wurtzite ZnO (P63mc), Ag on Zn's site next to F on O's site, charge +1, spin 1/2, about Cs symmetry, nucleus: O with 3 Zn at 1.94 to 1.99 Å and 1 Ag at 2.05 Å, 2.05 Å from the atom with the most spin, mean of 2 alike
functional: HSE
isotropic ¹⁷O hyperfine constant A_iso: -19.3 MHz
¹⁷O anisotropic hfi parameter (A∥ − a)/2: -23.3 MHz
eQV_zz/h at the ¹⁷O nucleus: -2.06 MHz
quadrupole asymmetry parameter: 0.38
net spin within the atom's Voronoi cell: 0.137 electrons
s-orbital spin population in the atom's PAW sphere: 0.003 electrons

an α-In2Se3-type monolayer of In2SeTe2 (Se-In-Te-In-Te from the bottom), the polar form is the one with its fourfold metal below, in a form that is polar, but stacked as AbBaC, on the polar form's lattice
functional: r²SCAN
remark: not checked against measurements; rough, as the gap is nearly or fully closed
ΔE_tot w.r.t. the polar polymorph: 1.41 meV per 5-atom cell

cassiterite (O2Sn), pair made of the Sn vacancy and Sb at the Sn position, charge -2, spin 1/2, about C1 symmetry, nucleus: Sn with 6 O at 2.06 to 2.07 Å, 3.56 Å from the atom with the most spin
functional: DD-PBE0 on HSE06 geometries
remark: not fully relaxed
net spin within the atom's Voronoi cell: -0.001 electrons

amorphous Al2O3 with an areal fluorine density of 7.2 atoms/nm², etch step HF(g) → F (on 1 Al) + H (on 1 O), with the surface's O-Al and O-Al parted (HF splitting its H-F bond, starting over Al and O), supercell cross-section 1.11 nm²
functional: r²SCAN+rVV10
remark: one patch of a glass that a learned potential made; the surface is metastable, as it has a lower form
slab valence band maximum (VBM) including surface states, relative to vacuum, before reaction: -8.39 eV
slab conduction band minimum (CBM) including surface states, relative to vacuum, before reaction: -3.91 eV
outward dipole moment of the cell at the TS relative to the unreacted surface: -0.03 e Å

zinc-blende GaAs (F-43m), As on Ga's site next to Ga on As's site, charge +1, spin 1/2, about Cs symmetry, nucleus: As with 4 Ga at 2.45 to 2.46 Å, 3.97 Å from the atom with the most spin, mean of 2 alike
functional: DD-PBE0 on HSE06 geometries
remark: probably depends on the cell's size; sensitive to the k-mesh; rough, as it's sensitive to the k-mesh
eQV_zz/h at the ⁷⁵As nucleus: -13.5 MHz

otherwise clean AlAs(001)-c(4×4)β, reaction C2H5* → H* + C2H4(g) (β-hydride elimination; the group's β H atom goes to the As atom that bore the alkyl) at the two atoms of one dimer (As-C2H5 and bare As), middle dimer in its block, cell area 1.28 nm²
functional: RPBE//r²SCAN+rVV10
remark: not checked against measurements; other bonds change too; the surface rearranged as it relaxed
Ea (relative to the path's starting point): 1.55 eV
reverse reaction barrier relative to the adsorbed product state: 0.52 eV

the reactant complex of the gas-phase ligand exchange TaH3Cp2 + Al(CH3)3 → TaH2(CH3)Cp2 + AlH(CH3)2, singlet
functional: ωB97X-D3(BJ)
r(Al–H) for the bond made in the reaction: 1.79 Å
Mayer bond order for the aluminum–hydrogen bond established in the course of the reaction: 0.24

amorphous Ga-Zn oxide (Ga:Zn = 1:1), O atom (bonded to 1 Ga and 2 Zn; 3.45 Å from the defect) at interstitial H (charge -1; as H on metal; nearest metals Zn at 1.6 Å, Zn at 1.8 Å, Ga at 2.9 Å, Zn at 3.2 Å and Zn at 3.3 Å)
functional: LAK on r²SCAN geometries
remark: such values missed their lab check; a learned potential made the glass; usually not the lowest form at this charge
C_Q(¹⁷O): 3.83 MHz

near-interface Ge dangling bond with three Ge–Si back bonds in the SiO2/unstrained Si0.75Ge0.25(001) system, 0.5 Å into the Si0.75Ge0.25 from interface 2, total charge 0, reaction: Ge• + H2O → Ge-OH + H
functional: r²SCAN
remark: one path at one site in one model; the released atom ends up bonded, not free; the reactants have a lower arrangement; only H's modes are counted; not checked against measurements
ΔZPE of the forward barrier for H: -0.201 eV
ΔZPE of the forward barrier for D: -0.142 eV
zero-point contribution to the barrier of the back reaction with hydrogen: -0.082 eV
zero-point energy correction to the reverse barrier for deuterium: -0.058 eV
reaction-energy shift from zero-point motion for ¹H: -0.118 eV
zero-point energy correction to the reaction energy, with deuterium: -0.084 eV

reaction Si2Cl6* → SiCl2SiCl3* + Cl* on Ni-terminated δ-Ni2Si(100) (axes b < a < c) precovered with 3.8 Cl per nm², cell cross-section 1.05 nm^2
functional: r²SCAN+rVV10//rev-vdW-DF2
remark: the same calculation in rev-vdW-DF2 missed its lab check on clean surfaces' barriers; the layer rearranges into a higher form than its reference, and a lower one may exist; DFT didn't follow the whole path
forward activation barrier from the adsorbed reactant: 0.60 eV

beryllium interstitial in amorphous Ta39Al14N47, initially placed in the largest voids and relaxed, averaged over sites
functional: r²SCAN
remark: this method missed its lab check; a learned potential made the glass; single hops understate the barrier to diffusion
min Em (single hop): 1.09 eV
dissolution energy at the saddle point of the lowest-barrier hop, relative to bulk Be: 1.47 eV

amorphous ternary oxide containing indium and gallium in a mole ratio of 1 to 5, O atom (bonded to 3 Ga; 3.23 Å from the defect) at an O vacancy (charge +2; the missing O was bonded to 1 In and 2 Ga; nearest metals Ga at 2.1 Å, In at 2.3 Å, Ga at 3.1 Å, Ga at 3.5 Å and In at 3.6 Å)
functional: r²SCAN
remark: not checked against measurements; a learned potential made the glass; without the cell's charged background, about 0.2 eV higher per unit of positive charge; with the core hole its sign may differ
initial-state O 1s core-level binding energy shift relative to the O average in the defect-free film: 0.55 eV
defect-induced initial-state shift in the O 1s binding energy of the same atom: 0.14 eV

second transition state in the aqueous oxidation of the Si-C bond of Si(OH)2F-CH3 (a cluster model of a low-k organosilicate) by H2O2, 3 further explicit waters, etchant at 1 mol/L, multistep oxidation; at this point: C-O forms, Si-C breaks and O-O breaks
functional: ωB97M-V/SMD//B3LYP-D4
remark: probably too high, as this functional overestimates saddles with a long O-O bond
Si-C Wiberg bond order (bond to the leaving group): 0.55
intrinsic atomic orbital partial charge on the central silicon atom: 1.87 e
IAO charge q(C) of the leaving atom: -0.80 e

process SiF(OH)2(CH3) + NH2OH → CH4 + SiF(OH)2(ONH2) in the aqueous phase, 1 molar in pure water, molecules treated as undissociated, explicit solvent omitted
functional: PBE0-D3(BJ)/SMD//B3LYP-D4
remark: checked against only a few measurements
ΔG at 25 °C: -71.8 kJ mol⁻¹

hexagonal SiC (4H, P6₃mc) containing 7.6×10²⁰ O atoms/cm³ in place of 1.56% of the Si atoms, q = 0 dopants repeated periodically, hexagonal site bonded to 4 C, r2SCAN lattice constants of the undoped host, Cₛ site symmetry, spin-orbit omitted
functional: r²SCAN
remark: not checked against measurements; another form is close in energy, and other methods may prefer it
ΔE_VBM (doped − undoped, lowest sublevel, minority spin): -0.343 eV
spectral weight of the lowest VBM-derived level (minority spin): 9 %
doping-induced energy shift of the second-lowest VBM sublevel, minority spin: 0.011 eV
minority-spin spectral weight of the second-lowest level of the split valence band edge: 43 %
shift of the third-lowest sublevel of the split valence band maximum upon doping, minority-spin channel: 0.123 eV
spectral weight fraction of the third-lowest component of the split valence band edge, minority spin: 38 %

monoclinic HfO2 (-111) surface after fluorination (18.3 × 10¹⁴ F atoms/cm²), N atom (bonded to 3 Si) of intact adsorbed trisilylamine, adsorbed at an areal density of 0.76/nm²
functional: r²SCAN on r²SCAN+rVV10 geometries
remark: the surface is metastable, as it has a lower form; a bond of the surface opens
atoms-in-molecules (AIM) charge on N in the ground state: -2.30 e
net Bader charge of the core-ionized nitrogen atom, core-hole charge included: -1.72 e
increase in the adsorbate's Bader electron population with the core hole (an overestimate of the charge transfer): 0.08

reaction 2 MoOCl4(g) + 3 H2(g) → Mo(s) + MoO2Cl2(g) + 6 HCl(g)
functional: CCSD(T) with measured sublimation enthalpies
reaction enthalpy ΔH at T = 298 K: -1.09 eV

HF-mediated Ti–O bond scission in the TiO2 model cluster TiF3-OTi(OH)3 in water, 3 additional explicit water molecules, 1 M etchant, pathway in which the metal first binds the incoming group
functional: LC-ωPBE-D3(BJ)/SMD//B3LYP-D4
remark: this method missed its lab check; the metal has fewer neighbors than in many solids, so may react far more easily than its film; the metal may hold too few waters; ωB97M-V's barriers on metals are below measured ones; forms with a further bridge, which can be much lower, were left out
Gibbs free energy barrier at 25 °C (largest rise from the reactants or any preceding minimum): 50.3 kJ mol⁻¹
log10 of the Eyring rate constant per bond (s⁻¹) at 25 °C and 1 M etchant: 4.0

N vacancy close to the Si(001)/Si3N4 interface, 0.3 Å into the a-Si3N4 from interface 1
functional: HISS
remark: one site in one model; a nearby site is lower; a lower state of another sort isn't counted; the carrier is trapped on other atoms nearby; the defect moves or rebonds away from this site; the same calculation in HSE06 missed its lab check
energy of the +1/0 charge transition level above the valence-band maximum of silicon: 0.10 eV

RuCp2 adsorbed on hydroxylated monoclinic ZrO2(-111), with 2.3 terminal OH, 2.3 bridging OH and 2.3 H2O per nm², undissociated, 0.75 molecules/nm²
functional: r²SCAN+rVV10
smallest interatomic distance between non-bonded adsorbate Ru and surface H atoms: 2.59 Å
largest Ru-C bond length change upon adsorption: 0.022 Å

SiHCl3* → SiHCl2* + Cl* over Si-terminated Mo3Si(110) in the presence of 3.7 N(CH3)2 per nm², cell cross-section 1.35 nm^2
functional: rev-vdW-DF2
remark: this method missed its lab check on clean surfaces' barriers; the barrier may be too high, as the path starts above the reactants' lowest state; the search may have missed a lower arrangement of the layer; a lower path may have been missed; DFT didn't follow the whole path
forward activation barrier from the adsorbed reactant: 1.19 eV
transition-state level on the energy profile, with the gas-phase reactant as zero: 0.85 eV

GaN (P63mc) with Pb on 1.39% of the Ga sites (6.1×10²⁰ cm⁻³), periodic array of neutral dopants, at the undoped r2SCAN lattice, no spin-orbit coupling
functional: r²SCAN
remark: not checked against measurements; its carriers are neither clearly free nor bound; the conduction band edge is ill-defined
majority-spin energy shift due to doping of the lowest-lying state of the split conduction band bottom: -0.595 eV
spectral weight carried by the lowest component of the split majority-spin conduction band edge: 43 %
energy change from undoped to doped crystal for the second-lowest majority-spin sublevel of the conduction band minimum: 0.303 eV
majority-spin weight of the second-lowest level split from the CBM: 57 %

uncovered (110) face of tungsten, B atom (in B2H5; bonded to 4 H and B) of the adsorbed product of the step B2H6 → H* + B2H5* (B2H6 dissociates at its B-H bond), adsorbed at an areal density of 0.88/nm²
functional: r²SCAN ΔSCF on r²SCAN+rVV10 geometries
remark: its lab check passed, but had no case like this; the product may have lower forms
B 1s core-level binding energy relative to EF (calibrated against one experimental peak): 188.40 eV

reaction SiHCl3* → SiCl3* + H* on Si-terminated MnP-type RhSi(011) (axes b < a < c) precovered with 3.8 CH2CHCH2 per nm², cell cross-section 1.58 nm^2
functional: harmonic transition-state theory on optB88-vdW//rev-vdW-DF2
remark: the same calculation in rev-vdW-DF2 missed its lab check on clean surfaces' barriers; the layer has a lower arrangement that the search missed; the layer rearranges into a higher form than its reference, and a lower one may exist; any barrier to entering the layer is left out; may be too fast, as any rise to the separated fragments isn't counted; further bonds break past the saddle
log₁₀ of the reaction probability per gas-surface collision at 300 °C, without blocking by the layer: -1.6

amorphous InGaZnO4 of low density (5.53 g/cm³), Ga atom (bonded to 4 O; 3.93 Å from the defect) at an O vacancy with one H 3.2 Å away (charge -1; as H on metal; the missing O was bonded to 3 In and 1 Ga; the metals nearest to the vacant site are Zn at 1.4 Å, In at 1.8 Å, In at 2.3 Å, Ga at 3.0 Å and Ga at 3.5 Å)
functional: r²SCAN
remark: not checked against measurements; a learned potential made the glass; metals trap two of the electrons, and in HSE06 such forms are almost never as stable as charge +1; includes a lasting rearrangement of the glass; without the cell's charged background, about 0.2 eV higher per unit of positive charge; with the core hole its sign may differ
initial-state Ga 1s core-level binding energy shift relative to the Ga average in the defect-free film: -0.03 eV
defect-induced initial-state shift in the Ga 1s binding energy of the same atom: -0.34 eV

the reaction Al(CH3CH(CH2)CH3)3* + CuI* → Al(CH3CH(CH2)CH3)3I* + Cu* on Al/Cu-terminated η2-CuAl(001) (axes b < c < a)
functional: rev-vdW-DF2
remark: this method missed its lab check; a pose with a barely broken bond is lower; only an estimate, as no saddle converged
reaction barrier referenced to the separately adsorbed reactants: 0.63 eV

lithium interstitial in amorphous GeS2, q = +1, EF = Eg/2 above the VBM, average of the lowest-energy sites of all cells
functional: PBEsol on r²SCAN geometries
remark: not checked against measurements; a learned potential made the glass; the guest binds to a flaw of the glass in some cells; the glass settled further in some cells
solution energy with respect to elemental bulk Li: -1.73 eV
solution energy referenced to the isolated Li atom: -3.41 eV

orthorhombic CMo2 (Pbcn), diffusion of interstitial O, fastest direction: [001]
functional: r²SCAN+rVV10 + harmonic transition-state theory on rescaled r²SCAN geometries and vibrations
remark: not checked against measurements; the lowest interstitial has a host atom off its site, which may take a high barrier to reach; in the undisturbed crystal it would dissolve less, bind to vacancies more strongly and perhaps move faster; most of the impurity would be trapped at vacancies, so a measured diffusivity would be lower; reaching this path from the most stable site may cost more
log₁₀ D (D in m²/s) at 100 °C: -17.7
log₁₀ D (D in m²/s) at 400 °C: -12.8
log₁₀ D (D in m²/s) at 800 °C: -10.6
Arrhenius activation energy Ea of diffusion at 400 °C: 0.79 eV
log10 of the diffusion pre-exponential factor D0 (m²/s) at 400 °C: -6.9

clean (001) surface of monoclinic WO3, ordered monolayer of the thiol C11H25NS (R-SH → RS* + H*, R = 11-aminoundecyl, H* on a surface anion), coverage 3.69 molecules nm⁻², 2 per surface cell
functional: optB88-vdW on rev-vdW-DF2 geometries
remark: this kind of calculation missed its lab check; such changes were mostly too negative; protons moved, so the layer isn't quite the equation's product
coating-induced vacuum level shift without band bending: -2.44 eV

amorphous Ta3N5 network, one Ar atom, at one cell's bottleneck, in a ring of 5 Ta and 5 N atoms, centred 1.78 Å from the nearest atom of the undisturbed glass, closest contact Ar to N 2.44 Å
functional: r²SCAN+rVV10
remark: a learned potential made the glass; bonds of the glass change; a lower path may be missing
hop length: 3.2 Å
largest net host-atom displacement for the hop across the barrier: 1.7 Å
ETS − E(shallower site) for that single hop at coarser settings: 0.86 eV
energy barrier for that single jump from its lower-energy side at coarser settings: 2.92 eV

cubic C (Fd-3m), substitutional Mo impurity, charge -1, spin 1/2, about D2d symmetry, nucleus: C with 4 C at 1.52 to 1.54 Å, 5.06 Å from the atom with the most spin, mean of 4 alike
functional: PBEsol on HSE06 geometries
¹³C isotropic hyperfine parameter a_iso: 3.62 MHz
anisotropic ¹³C HFC A_aniso (A∥ = A_iso + 2A_aniso): 0.15 MHz
net spin within the atom's Voronoi cell: 0.002 electrons

4H-CSi, pair made of the C vacancy and vanadium at the Si position, on the hexagonal C and hexagonal Si sites, magnetic moment 0 μB in the -1 charge state and 1 μB in the -2 state, metastable configuration at charge -2
functional: HSE06 + one-dimensional multiphonon theory
remark: from an extrapolated curve; such values missed their lab check badly, and real capture can be far faster
σn (direct multiphonon, 300 K, q = -1): 5.3e-17 cm²
σn (direct multiphonon, 150 K, q = -1): 1.5e-17 cm²
σn (direct multiphonon, 450 K, q = -1): 9.4e-17 cm²
electron capture coefficient Cn at room temperature by direct multiphonon capture, initial charge state -1: 1e-09 cm³/s
local Arrhenius activation energy of the electron-capture cross-section σn at about 300 K, trap charge -1 before capture: 0.04 eV